{"formula": "LiCu₂AsSe₄", "sg": "#121", "xc": "r²SCAN", "conduction-band effective mass [mₑ]": 0.31}
{"formula": "C5H6ClN3O", "sg": "P21/c", "xc": "r²SCAN + SOC", "spin splitting ΔEVB [meV]": 0.00, "spin-splitting coefficient αVB [eV Å]": 0.00, "spin-orbit-induced spin splitting in the conduction band [meV]": 0.00, "conduction-band spin-splitting constant α [eV Å]": 0.00}